Compound & Case & Functional & Density of electronic states g(E) within roughly 0.4 eV on either side of the Fermi level [states/eV per atom] \\
\hline
B19 PdTi & Zr$_\text{Ti}$ defect, 1 in every 16 substituted & r²SCAN & 1.055 \\